crystal	space group	case	theory	remark	rigid ΔW_sep per Co atom (doped minus pure crystal) [eV]	ideal cleavage strength (rigid separation) [GPa]	peak traction change Δσ_max/σ_max,0 relative to the pure crystal [%]
Rh (rhodium)	Fm-3m, #225	cleavage through a sheet of Co on Rh sites in the (111) plane, 4.0 Co atoms/nm² (1 per 4 primitive surface cells), charge-neutral supercell, cleaved between atomic layers 2.19 Å apart	DFT (r2SCAN)	not checked against measurements; r2SCAN probably overstates the clean faces' magnetism	-0.06	34.0	-1.6